First-principles data

According to TASK on r²SCAN geometries, Zn2SnO4 (P4122) with Ti on 12.5% of the Zn sites (3.1×10²¹ cm⁻³) (periodic array of neutral dopants, site beside 6 O, at the undoped r2SCAN lattice, no spin-orbit coupling) (remark: not checked against measurements; dopant states pin the Fermi level, so the carrier count is an estimate; the valence band edge is ill-defined) has a mean energy of the lowest Ti d majority-channel level in the conduction band above the VB edge of 3.58 eV, a lower edge of the lowest majority-spin Ti d band in the conduction band relative to the VBM of 3.27 eV, a top of the lowest majority-spin Ti d level in the conduction band above the valence band edge of 3.76 eV, a lowest majority-spin Ti d-level occupancy in the CB of 100 % and a percentage of the lowest majority-spin Ti d level in the conduction band residing on Ti of 83 %.